Calculated properties

Rh₂Si (No. 62)
functional: r2SCAN
net magnetic moment μ: 0.0 Bohr magnetons per atom

BeCClSc (No. 186)
functional: r2SCAN
ρ: 3.13 g/cm3
cohesive energy per atom: 5.21 eV per atom